With DD-r2SCANH, we obtain for barium titanium oxide in C222$_{1}$, orthorhombic a calculated widest band gap in the vicinity of the Fermi level of 4.178 eV and a calculated gap between the highest occupied and lowest unoccupied levels of 4.178 eV. Experiment gives BaTiO3 (tetragonal, P4mm) a band gap of 3.2 eV (approximate).
Calculations on the point defect $\mathrm{Cl_{F}}$ in AlMnTlF$_{6}$ in P312, trigonal (site fraction 1/18) with GGA-PBEsol yield a calculated widest band gap in the vicinity of the Fermi level of 2.687 eV and a calculated gap between the highest occupied and lowest unoccupied levels of 2.687 eV.